Simulation summary

YCo5 in P6/mmm was studied in r2SCAN, where its ρ_calc equals 7.72 g/cm^3, its signed distance to the hull of all other phases (positive above) equals 24 meV per atom, its energy of cohesion equals 4.70 eV per atom and its Fermi-level density of states equals 1.35 per eV per atom. When it is measured, the density is 7.6 g/cm³ (X-ray density).
Within r²SCAN+D4, tetragonal NOClF4 in I4cm is found to have a ρ_calc of 2.40 g/cm^3 and a signed distance to the hull of all other phases (positive above) of -36 meV per atom.
Within r2SCAN, rhombohedral CsGeCl3 is found to have a ρ_calc of 3.20 g/cm^3, a signed distance to the hull of all other phases (positive above) of -25 meV per atom and an energy of cohesion of 3.23 eV per atom. Experimentally, CsGeCl3 (hexagonal) has a density of 3.15 g/cm³ (298 K).
tetragonal CsMoAsO6 in P43 was studied in r2SCAN, where its ρ_calc equals 5.40 g/cm^3, its signed distance to the hull of all other phases (positive above) equals 38 meV per atom and its energy of cohesion equals 4.74 eV per atom.
Within r2SCAN, chalcopyrite LiGaTe2 is found to have a ρ_calc of 4.58 g/cm^3, a signed distance to the hull of all other phases (positive above) of -30 meV per atom and an energy of cohesion of 2.98 eV per atom.
Within r²SCAN+rVV10, tetragonal Mg4SbS2Br in I-42m is found to have a ρ_calc of 2.82 g/cm^3, a signed distance to the hull of all other phases (positive above) of 163 meV per atom and an energy of cohesion of 3.37 eV per atom.
Within r²SCAN+rVV10, rhombohedral Bi2MnTe4 in R-3m is found to have a ρ_calc of 7.30 g/cm^3, a signed distance to the hull of all other phases (positive above) of 9 meV per atom and an energy of cohesion of 2.99 eV per atom.
Within r2SCAN, NaBi2InO6 in R3 is found to have a ρ_calc of 7.88 g/cm^3, a signed distance to the hull of all other phases (positive above) of 51 meV per atom and an energy of cohesion of 3.88 eV per atom.
monoclinic Pb4Er4HgSe11 in C2/m was studied in r2SCAN, where its ρ_calc equals 7.64 g/cm^3 and its signed distance to the hull of all other phases (positive above) equals 15 meV per atom.
rhombohedral KBaTeBr in R3m was studied in r2SCAN, where its ρ_calc equals 3.85 g/cm^3 and its signed distance to the hull of all other phases (positive above) equals 82 meV per atom.
Sb2BrClF4 in Pm was studied in r2SCAN, where its ρ_calc equals 3.80 g/cm^3, its signed distance to the hull of all other phases (positive above) equals 25 meV per atom and its energy of cohesion equals 3.32 eV per atom.
Within PBEsol, trigonal Be2Br3F in P-31m is found to have a ρ_calc of 3.18 g/cm^3.
trigonal PaRh2P2 in P-3m1 was studied in r2SCAN, where its ρ_calc equals 9.67 g/cm^3, its signed distance to the hull of all other phases (positive above) equals 1 meV per atom, its energy of cohesion equals 5.89 eV per atom and its Fermi-level density of states equals 0.55 per eV per atom.
Within r²SCAN+rVV10, monoclinic Cs2AuNbS4 in P21/m is found to have a ρ_calc of 4.50 g/cm^3, a signed distance to the hull of all other phases (positive above) of -4 meV per atom and an energy of cohesion of 4.25 eV per atom.
Within r2SCAN, tetragonal Zr3TaCN3 in P4/mmm is found to have a ρ_calc of 8.91 g/cm^3, an energy of cohesion of 7.41 eV per atom and a Fermi-level density of states of 0.32 per eV per atom.
hexagonal TlI in P63/mmc was studied in r²SCAN+rVV10, where its ρ_calc equals 5.24 g/cm^3 and its energy of cohesion equals 2.49 eV per atom. As measured, TlI (Cmcm) has a cohesive energy of 425 kJ/mol, or 2.2 eV per atom (heats of formation). As measured, TlI (α, rhombic, Cmcm) has a density of 7.07 g/cm³ (293 K).
Within r2SCAN, erlichmanite (OsS2) is found to have a ρ_calc of 9.42 g/cm^3, a signed distance to the hull of all other phases (positive above) of -496 meV per atom and an energy of cohesion of 5.17 eV per atom. In the lab, it shows a density of 9.59 g/cm³ (erlichmanite (pyrite type), calculated from X-ray cell) and a cohesive energy of 5.19 eV per atom.
NaLiSn in P63/mmc was studied in r²SCAN+rVV10, where its ρ_calc equals 3.70 g/cm^3, its signed distance to the hull of all other phases (positive above) equals 80 meV per atom, its energy of cohesion equals 2.34 eV per atom and its Fermi-level density of states equals 0.27 per eV per atom.
CdNiO2 in R-3m was studied in r²SCAN+U, where its ρ_calc equals 7.66 g/cm^3 and its signed distance to the hull of all other phases (positive above) equals 68 meV per atom.
Within r2SCAN, orthorhombic ScSBr in Cmcm is found to have a ρ_calc of 2.98 g/cm^3, a signed distance to the hull of all other phases (positive above) of 5 meV per atom and an energy of cohesion of 4.87 eV per atom.
Within r2SCAN, orthorhombic SrGeH in Cmcm is found to have a ρ_calc of 4.34 g/cm^3, a signed distance to the hull of all other phases (positive above) of 31 meV per atom, an energy of cohesion of 3.26 eV per atom and a Fermi-level density of states of 0.24 per eV per atom.
Within r2SCAN, LaYAu in Pnma is found to have a ρ_calc of 8.21 g/cm^3, a signed distance to the hull of all other phases (positive above) of 32 meV per atom, an energy of cohesion of 4.46 eV per atom and a Fermi-level density of states of 0.98 per eV per atom.
CsWB3O8 in P1 was studied in r2SCAN, where its ρ_calc equals 3.93 g/cm^3 and its energy of cohesion equals 6.31 eV per atom.
Within r2SCAN, Heusler HoPd2Sn is found to have a ρ_calc of 10.85 g/cm^3, a signed distance to the hull of all other phases (positive above) of 11 meV per atom and a Fermi-level density of states of 0.45 per eV per atom.
Within PBEsol, tetragonal Tl2LaICl4 in P4/mmm is found to have a ρ_calc of 5.63 g/cm^3.
Within r2SCAN, hexagonal Mg2PtGa in P63/mmc is found to have a ρ_calc of 7.35 g/cm^3, a signed distance to the hull of all other phases (positive above) of -77 meV per atom, an energy of cohesion of 3.69 eV per atom and a Fermi-level density of states of 0.26 per eV per atom.
rhombohedral Cs4ZnGe3Cl12 in R3m was studied in r²SCAN+rVV10, where its ρ_calc equals 3.50 g/cm^3, its signed distance to the hull of all other phases (positive above) equals 16 meV per atom and its energy of cohesion equals 3.28 eV per atom.
half-Heusler ScPtBi was studied in r²SCAN+rVV10, where its ρ_calc equals 11.06 g/cm^3, its signed distance to the hull of all other phases (positive above) equals -156 meV per atom, its energy of cohesion equals 5.34 eV per atom and its Fermi-level density of states equals 0.01 per eV per atom.
rhombohedral Ba2Si2HF in R3m was studied in r2SCAN, where its ρ_calc equals 4.24 g/cm^3, its signed distance to the hull of all other phases (positive above) equals 80 meV per atom, its energy of cohesion equals 4.12 eV per atom and its Fermi-level density of states equals 0.18 per eV per atom.
Nb2HTe4 in R3m was studied in r2SCAN, where its ρ_calc equals 6.65 g/cm^3, its energy of cohesion equals 4.01 eV per atom and its Fermi-level density of states equals 0.10 per eV per atom.
Within r²SCAN+D4, orthorhombic (C3H7N6)2Cl2·H2O in Cmc21 is found to have a ρ_calc of 1.64 g/cm^3 and a signed distance to the hull of all other phases (positive above) of 20 meV per atom.
trigonal BiSCl in P3m1 was studied in r²SCAN+rVV10, where its ρ_calc equals 5.45 g/cm^3, its signed distance to the hull of all other phases (positive above) equals 54 meV per atom and its energy of cohesion equals 3.09 eV per atom. Measurements on BiSCl (Pnma) find a density of 6.04 g/cm³ (298 K, X-ray).